Calculated properties

Zr4TiHfN2 in No. 12 / optB88-vdW (remark: doubtful: it includes the strain energy of another functional's geometry) / mixing energy relative to HfZr2N and TiZr2N in the Immm structure 9.867 meV per atom